When the (010) orthorhombic Ti6TaIn5 surface in Cmmm (d_slab = 19.7 Å) is calculated with r2SCAN+D3(BJ), the calculated electronic band gap is 0.00 eV.

We ran N12 on CaPt2AlSi in P4/nmm and found that its calculated electronic band gap is 0.00 eV.

When the (010) monoclinic Zr2Pt2Ga surface in C2/c (d_slab = 5.6 Å) is calculated with HSE, the calculated electronic band gap is 0.00 eV.

We ran WC on Ca3Bi3As2PSe3 in Cm and found that its calculated electronic band gap is 0.98 eV.

When the (110) tetragonal RhNi4 surface in I4/m (d_slab = 11.9 Å) is calculated with PBEsol+DMFT, the calculated electronic band gap is 0.00 eV.

When the (11-20) surface of Pt2PdGe4 in R-3m (7.9 Å film) is calculated with HSE, the calculated electronic band gap is 0.00 eV.

When a 2D slab of rhombohedral InS in R-3m (number of layers: 3) is calculated with HSE06+D3, the calculated electronic band gap is 2.06 eV. When bulk InS (β, orthorhombic, Pnnm) is measured, the band gap is 2.07 eV (indirect).

We ran BEEF-vdW on the (100) tetragonal Ti2Ta5 surface in I4/mmm (d_slab = 8.2 Å) and found that its calculated electronic band gap is 0.00 eV.

We ran HSE on monoclinic Nb3Mo2CrN6 in C2/m (remark: not the ground state; doubtful) and found that its calculated electronic band gap is 0.00 eV.

When the (110) orthorhombic Tl2Cu2SnSe4 surface in Fmm2 (d_slab = 16.0 Å) is calculated with HSE (remark: doubtful: the cells may differ in a second way, such as a distortion that only some of them made, so their differences needn't come from the stated change), the calculated electronic band gap is 1.48 eV.

When the (11-20) rhombohedral SrNiCu2 surface in R-3m (d_slab = 4.1 Å) is calculated with r²SCAN, the calculated electronic band gap is 0.00 eV.

We ran PBEsol0 on triclinic Sn4RuP4 in P1 and found that its calculated electronic band gap is 2.00 eV.